First-principles data

compound	space group	case	theory	mean radial shift ⟨Δr⟩ of the defect's first neighbours (negative if inward) [Å]	maximum host-atom displacement Δr_max [Å]
monoclinic MgCd3Se2Te2	#6	neutral magnesium monovacancy (V(Mg)), periodic cell with 32 atoms	PBEsol	-0.343	0.489